{"formula": "C dangling bond (backed by three C) near the SiO2/diamond(111) interface", "case": "0.9 Å into the diamond from interface 1, Fermi level at the VBM of diamond, against H2 molecules", "xc": "HSE06", "remark": "one site in one model; not checked against measurements", "E_form(q = +1) with respect to the H-passivated site [eV]": 2.21, "E_form(q = 0) with respect to the H-passivated site [eV]": 2.23, "E_form(q = -1) with respect to the H-passivated site [eV]": 5.44}
{"formula": "an In dangling bond (backed by two P and one O) near the interface of HfO2 on In-terminated InP(001)", "case": "1.0 Å into the InP from interface 2, the lower cation-terminated (001) face of InP against HfO2, Fermi level at the VBM of InP, against H2 molecules", "xc": "HSE06", "remark": "one site in one model; not checked against measurements", "E_form(q = +1) with respect to the H-passivated site [eV]": -1.75}